First-principles data

[r²SCAN+U] Ti₂In₃FeO₁₀ (P2₁): ΔHf = -2.40 eV atom⁻¹
[r²SCAN] Pt₄Sr₂Ge₃Si (P4̄m2): ΔHf = -0.87 eV atom⁻¹